Computed values

SOGGA11 run on trigonal Y3NiGa3Si2 (space group P31m, no. 157), neutral v(Si), 27-atom cell, from the pure elements (remark: doubtful: it includes the strain energy of another functional's geometry) finished: formation energy = 1.0 eV
DFT-PBEsol run on tetragonal Zr4GaSi (space group I422, no. 97), neutral v(Zr), 24-atom cell, from the pure elements finished: formation energy = 4.1 eV
DFT-r2SCAN run on triclinic K3Rb5Pd4S4Se4 (space group P1, no. 1) finished: ΔH_mix relative to Rb2PdSSe (Cm) and K2PdSSe (Cm) = 3.367 meV per atom
r2SCAN0 run on monoclinic Cd2ZnS2Te (space group Cm, no. 8), neutral Zn(Te), 36-atom cell finished: calculated largest energy gap near the Fermi level = 2.000 eV, calculated energy gap between occupied and unoccupied states = 2.000 eV
DFT (LDA) run on MgAu2ZnAl (space group P3m1), (11-20) surface, 4.4 Å film finished: workfunction = 4.1 eV
BEEF-vdW run on hexagonal Co3Si (space group P63/mmc, no. 194), Li(Co), 1 in 18 finished: D(E) averaged from about 0.4 eV below to about 0.4 eV above EF = 1.387 states/eV per atom
DFT-r2SCAN run on tetragonal CaIr2Sn2 (space group P4/nmm, no. 129) finished: volume = 21 Å3/atom
DFT-PBEsol run on Cd2HgSSe2 (space group Cmc21), (010) surface, 7.4 Å film finished: VBM depth below vacuum = 5.6 eV
PET-MAD-S 1.6 (machine-learned potential) run on monoclinic V4SiSb2 (space group C2/c, no. 15), Ge(Si), 1 in 4 finished: ΔE_sub = 1.1 eV
DFT-r2SCAN run on zeta-Cu10Sn3 (space group P63/m, no. 176), As(Sn), 1 in 6 finished: ΔE_sub = 0.4 eV
rMS-RPBEl run on trigonal Pt3Cu2 (space group P-3m1, no. 164) finished: D(E) averaged from about 0.4 eV below to about 0.4 eV above EF = 0.843 states/eV per atom
DFT (LDA) run on Sn3S2Se4, sheet finished: electron affinity χ = 5.5 eV
r2SCAN+rVV10 run on rhombohedral NaN3 finished: volume = 14 Å3/atom
DFT-r2SCAN run on TiTa2Te4 (space group C2/m) (remark: doubtful: it includes the strain energy of another functional's geometry) finished: E_form = -0.5 eV atom⁻¹
HISS run on Sb4STe5, neutral v(Sb) (site 3 of 4) in a sheet, 20-atom cell (remark: doubtful: the moment doesn't fit the electron count, so bands are partly filled on this k-mesh) finished: calculated largest energy gap near the Fermi level = 0.882 eV, calculated energy gap between occupied and unoccupied states = 0.000 eV, net spin magnetization integrated over the cell = 1.5 μB, largest local magnetic moment (spin contribution) = 0.323 μB
DFT-HSE06 run on tetragonal CoNi2Cu (110) surface (space group P4/mmm, no. 123), 3.5 Å film (remark: doubtful: the cells may be in different spin or electronic states, so their differences needn't come from the stated change) finished: D(E) averaged from about 0.2 eV below to about 0.2 eV above EF = 0.117 states/eV per atom, spin polarisation in the vicinity of the Fermi level = 66.09 %, largest local magnetic moment (spin contribution) = 2.273 μB